compound & space group & case & functional & remark & result \\
\hline
LaRhPdSbAs & P4/nmm & (100) surface, 13.4 Å film & DFT-PBEsol & - & density of electronic states g(E) within roughly 0.2 eV on either side of the Fermi level 0.540 states/eV per atom \\
tetragonal Ni₄TiMg₃ (110) surface & P4/mmm, tetragonal & 4.2 Å film & HISS & - & density of electronic states g(E) within roughly 0.2 eV on either side of the Fermi level 0.460 states/eV per atom \\
Y6CoSb2 & P-62m & - & PET-OMat-S (machine-learned potential) & - & cell volume per atom 27 A^3/atom \\
AlB2-type MgB₂ (101̄1) surface & - & 12.7 Å film & DFT-PBEsol & - & work function 3.6 eV \\
tetragonal Sn₉La₂Mg & P4/mmm, tetragonal & neutral V_Sn (site 1 of 4), 24-atom cell, from the pure elements & DFT (r2SCAN) & doubtful & energy of formation 0.2 eV \\
GaN & - & (110) slab, about 8 Å thick & hybrid DFT (HSE06) & - & calculated min. direct gap 0.463 eV \\
tetragonal Al₂MnCr (110) surface & P4mm, tetragonal & 6.1 Å film & optB86b-vdW & - & density of electronic states g(E) within roughly 0.2 eV on either side of the Fermi level 0.366 states/eV per atom \\
monoclinic Ti₂ZrO₆ & C2, monoclinic & neutral Zrᵢ, 36-atom cell & evGW@r2SCAN & - & calculated maximum bandgap in the neighbourhood of the Fermi energy 3.608 eV; calculated electronic gap between occupied and empty levels 2.169 eV \\
tetragonal MgB₂S₄ (101) surface & I4/m, tetragonal & 12.3 Å film & r2SCAN+D3(BJ)-ATM & - & surface energy 0.4 J m-2 \\
tetragonal BiLaO₂Te (100) surface & I4mm, tetragonal & 6.1 Å film & r2SCAN+D4 & - & IP 4.6 eV \\
Ca2Ni3ZnSi4 & C222 & Fe substituting for Ni (4-fold site), 1 in 9 & DFT-PBEsol & doubtful & total magnetic moment per cell 1.328 μ_B \\
monoclinic Pb₂Mg₂S₃Se & Pm, monoclinic & Br_S (site 3 of 3), 1 in 12 & DFT (r2SCAN) & - & substitution energy E_sub 1.0 eV \\